First-principles data

Crystal & Case & Functional & Remark & Result \\
\hline
Ge dangling bond backed by two Si and one Ge near the interface of SiO₂ on relaxed Si₀.₅Ge₀.₅(001) & d_int = 1.4 Å (in Si₀.₅Ge₀.₅, from interface #1) & HSE & one site in one model; this method failed its lab check on Si and SiC & U_eff (q = 0) 0.58 eV \\
amorphous InGaZnO4 (cooled at 270 K/ps) & O atom (bonded to 1 Ga and 2 Zn; to 1 In, 1 Ga and 2 Zn without the defect; 2.52 Å from the defect) at an O vacancy (charge +2; the missing O was bonded to 1 Ga and 2 Zn; nearest metals Zn at 2.2 Å, Zn at 2.4 Å, Ga at 2.5 Å, Ga at 2.7 Å and Ga at 2.7 Å) & HSE06 on r2SCAN geometries & such values missed their lab check; a learned potential made the glass; includes a lasting rearrangement of the glass; the sign means little, as η is near 1 & ¹⁷O quadrupole coupling C_Q (eQV_zz/h) -4.50 MHz \\